First-principles data

Task: estimate the r2SCAN result for Mo₃WO₁₂ [P1, No. 1] (-1.5% isotropic strain within the (001) plane) (remark: doubtful: two programs disagree under PBEsol).
Answer: shortest distance from W to its first shell of neighbours 1.734 Å and longest distance from W to its first shell of neighbours 2.305 Å